{"compound": "NaHf12Ru10Bi4", "space_group": "P4/mmm", "method": "r2SCAN", "shear modulus μ [GPa]": 39, "Young's modulus E [GPa]": 103}
{"compound": "Ba2LuHfHO5", "space_group": "Pmc21", "method": "a fit to the RPA's screening (on r2SCAN's bands)", "inverse screening radius [Å⁻¹]": 1.39}
{"compound": "Ti6C2N", "space_group": "P42/mnm", "method": "r2SCAN", "bulk modulus [GPa]": 202}
{"compound": "PdO2", "space_group": "Pnnm", "method": "r2SCAN", "shear modulus μ [GPa]": 93, "Young's modulus E [GPa]": 243}
{"compound": "Cs3HgInTeS3", "space_group": "P2_1/c", "method": "r2SCAN", "net magnetic moment μ [μB per atom]": 0.0}
{"compound": "Fe9Si12B3O40NH8", "space_group": "P1", "method": "r2SCAN+U+rVV10", "remark": "the magnetic order is undecided", "net magnetic moment μ [μB per atom]": 0.5}
{"compound": "rock-salt ZnS", "space_group": "Fm-3m", "experiment": "bulk modulus = 85 GPa (high-pressure phase, extrapolated to zero pressure, diamond-anvil powder XRD)", "method": "r2SCAN", "bulk modulus [GPa]": 98}
{"compound": "Ag23SbBAs7S32", "space_group": "Cm", "method": "r2SCANh", "mean atomic volume [Å³ per atom]": 23}
{"compound": "AgIn3Te2Se3", "space_group": "P1", "method": "r2SCAN+rVV10", "E_form [eV atom⁻¹]": -0.5}
{"compound": "Ti3B4", "space_group": "Immm", "method": "PBEsol", "net magnetic moment μ [μB per atom]": 0.0}
{"compound": "TaNCl2", "space_group": "C2/m", "method": "r2SCAN+rVV10", "bulk modulus [GPa]": 16}
{"compound": "ZnAlAsS", "space_group": "Pca2_1", "system": "substitutional copper on the zinc site (Cu_{Zn})", "method": "r2SCAN, against HSE06's band edges", "ionisation energy E_A of the copper acceptor measured from the valence-band edge [eV]": 0.97, "min(E_T − E_V, E_C − E_T) for the deepest defect level [eV]": 0.97}
{"compound": "Sc2GeSe", "space_group": "P4/nmm", "system": "(001) surface plane", "method": "r2SCAN", "work function φ [eV]": 3.4}
{"compound": "Ta2Si3As", "space_group": "Pmma", "method": "r2SCAN", "E_form [eV atom⁻¹]": 0.2}
{"compound": "WMo2Se6", "space_group": "Cmcm", "system": "neutral vacant selenium site (Va_{Se}), Se-rich", "method": "r2SCAN", "E_form [eV]": 2.9}
{"compound": "Fe2Co4IrPt8Al", "space_group": "P4/mmm", "method": "r2SCAN", "remark": "the magnetic order is undecided", "net magnetic moment μ [μB per atom]": 0.0}